1. NiFe (space group Fmmm): MACE-MPA-0 (machine-learned potential) energy relative to the Pmmn ordering -18.46 meV atom⁻¹
2. HfZrO4 (space group I-42m): LAK (remark: doubtful: it includes the strain energy of another functional's geometry) energy relative to the Pmmn ordering -0.519 meV atom⁻¹